First-principles data

| Formula | Space group | Case | Theory | Result |
|---|---|---|---|---|
| ScGe2SbTe5 | P3m1 | +0.5% uniaxial deformation along [1-100] | rev-vdW-DF2 | average strain perpendicular to the loading direction -0.140 % |
| Fe7Ni | C2/m | under biaxial strain of -2% in the (001) plane | LDA | length of lattice vector a 8.929 Å; b 7.642 Å; c lattice constant 2.403 Å; volumetric mass density 9.227 g/cm³; average nearest-neighbor distance 2.335 Å; distance from nickel to the closest atom in its first coordination shell 2.361 Å |